Simulation summary

When Ga4AlP4Sb in Imm2 is calculated with HSE, the lattice parameter a is 3.955 Å, the b-axis length is 19.83 Å, the lattice constant c is 5.593 Å, the theoretical density is 4.176 g/cc, the ⟨dNN⟩ is 2.393 Å and the d_min(P–first shell) is 2.362 Å.
We ran r2SCAN+D3(BJ) on BSe (boron monoselenide) in #42 and found that its theoretical energy gap is 2.13 eV.